Simulation summary

We ran HISS on Fe1 Mg5 Y3 (P-62m, hexagonal) (remark: not the ground state) and found that its volume per atom is 25.6 Å^3/atom. When Co7 Mo3 Nb1 W2 (R3m, rhombohedral) is calculated with r²SCAN, the mean density of states in a window of roughly ±0.4 eV centred on EF is 1.062 states/eV per atom, the spin polarisation in the vicinity of the Fermi level is -22.40 % and the largest single-site spin moment (m_max) is 1.825 Bohr magnetons. We ran r²SCAN on Cr1 Hf2 Pt1 (P4/mmm, tetragonal) and found that its enthalpy of formation is -0.51 eV atom⁻¹. We ran r²SCAN on Ag1 Al2 Co1 (Fm-3m, cubic) (at 2.5 GPa) and found that its volume per atom is 13.4 Å^3/atom. When Mn5 Zn1 (Cmmm, orthorhombic) is calculated with PBEsol, the enthalpy of formation is 0.05 eV atom⁻¹. When Hf1 Pt3 (Pm-3m, cubic) (on the lattice of CrPt3) is calculated with HSE06, the calculated band gap is 0.00 eV. We ran rVV10 on Kr (Fm-3m, cubic) (at 1.5 GPa) and found that its volume per atom is 35.9 Å^3/atom. When LN-type ZnTiO3 (+3.6% uniaxial strain along [0001]) is calculated with PBEsol, the strain energy is 7.423 meV/atom and the axial stress under uniaxial loading (tensile positive) is 6.883 GPa. We ran r2SCAN+SOC on InPd6Te (P4/mmm) (+1% uniaxial strain along [110]) and found that its volume per atom is 16.3 Å^3/atom. When La4ZnAg2In (R-3m) is calculated with HSE06, the calculated band gap is 0.00 eV. We ran MACE-MPA-0+D3(BJ) (machine-learned potential) on C1 O1 S1 (R3m, rhombohedral) and found that its elastic stiffness constant C44 is 1.92 GPa and its Poisson's ratio (Voigt–Reuss–Hill average) is 0.336. We ran HSE06 on Cu2GaFeO4 (P-6m2) and found that its net magnetic moment μ is 0.62 μB per atom. When Ge2 S1 Se2 Sn2 Te1 (Cm, monoclinic) (at 1 GPa) is calculated with r2SCAN+rVV10, the volume per atom is 25.2 Å^3/atom. We ran MACE-MPA-0 (machine-learned potential) on V2WSi6 (C222) (-2% uniaxial strain along [001]) and found that its volume per atom is 12.8 Å^3/atom. We ran evGW0@r2SCAN on Bi2 O6 Pb1 Sn1 (R3, rhombohedral) (on the lattice of FeBi2PbO6) and found that its calculated band gap is 2.30 eV. When ordered FeS0.25Te0.75 (P4mm, tetragonal) (+3% biaxial strain in the (001) plane) is calculated with MGGAC, the net magnetic moment μ is 1.37 μB per atom. When Cd3 Mg1 S3 Se2 Zn1 (P1, triclinic) (P1 order with 47% unlike pairs) is calculated with r²SCAN, the me* is 0.17 m0. We ran BLYP on Cd1 Nb8 (I4/mmm, tetragonal) and found that its mean density of states in a window of roughly ±0.2 eV centred on EF is 1.019 states/eV per atom. When Ge1 Hg3 O4 (P1, triclinic) is calculated with r2SCAN+rVV10 (remark: doubtful: it includes the strain energy of another functional's geometry), the enthalpy of formation is -0.88 eV atom⁻¹. We ran r2SCAN-L on Mg3 S4 Ta1 (Cmmm, orthorhombic) and found that its mean density of states in a window of roughly ±0.2 eV centred on EF is 0.391 states/eV per atom. When Al1 Cu1 F6 Rb1 (P312, trigonal) is calculated with PBEsol, the reflectivity R(λ = 589 nm) is 4.208 %, the n at 589 nm is 1.516, the optical extinction coefficient at a wavelength of 589 nm is 0.000, the n at 193 nm is 1.488 and the optical extinction coefficient at a wavelength of 193 nm is 0.019. We ran r2SCAN+D3(BJ) on S4 Se6 Si1 Sn4 (P3m1, trigonal) and found that its enthalpy of formation is -0.44 eV atom⁻¹. We ran Stillinger-Weber (force field) on CdZn4SeTe4 (Cm) and found that its lowest optical phonon frequency at Γ (imaginary shown as negative) is 34.49 cm⁻¹. We ran evGW0@r2SCAN on La2 Nb1 O8 Ta1 (C2, monoclinic) (-0.8% biaxial strain in the (100) plane) and found that its calculated smallest direct gap is 6.084 eV. When TlVF8 (Amm2) (+2% uniaxial strain along [001], other dimensions held) is calculated with r²SCAN, the me* is 0.55 m0. When Ir2 O12 Sb5 (C2/m, monoclinic) is calculated with SevenNet-0 (machine-learned potential), the volume per atom is 13.8 Å^3/atom. When ordered InP0.75As0.25 (R3m, rhombohedral) is calculated with PET-OMat-S+D3(BJ) (machine-learned potential), the volume per atom is 26.3 Å^3/atom. When Co1 Cu1 In1 Sb1 (P2/m, monoclinic) (+0.8% uniaxial strain along [010]) is calculated with PBEsol, the volume per atom is 17.3 Å^3/atom. When C22H14N2 (P21/c, monoclinic) (at 1 GPa) is calculated with r2SCAN+D3(BJ), the unit-cell edge length a is 9.185 Å, the unit-cell parameter c is 14.89 Å, the density ρ is 1.565 g/cm^3, the average nearest-neighbor distance ⟨dNN⟩ is 1.156 Å, the shortest C nearest-neighbour distance is 1.077 Å and the longest C bond length in the first coordination shell is 1.444 Å. We ran HSE06+D3 on ordered ZrS0.2Se1.8 (P3m1, trigonal) (-3% biaxial strain in the (0001) plane, other dimensions held) and found that its average nearest-neighbor distance ⟨dNN⟩ is 2.642 Å, its shortest Zr nearest-neighbour distance is 2.540 Å and its longest Zr bond length in the first coordination shell is 2.670 Å. When RuCo2CuAl4 (R-3m) is calculated with r²SCAN, the reflectivity R(λ = 589 nm) is 52.92 %, the n at 589 nm is 2.149, the optical extinction coefficient at a wavelength of 589 nm is 2.888, the n at 193 nm is 2.147 and the optical extinction coefficient at a wavelength of 193 nm is 2.416. When ordered Mg0.25Hg0.75Se (Pc, monoclinic) (-1% uniaxial strain along [001]) is calculated with r²SCAN, the longest Hg bond length in the first coordination shell is 2.690 Å and the mean strain normal to the load axis is 0.365 %.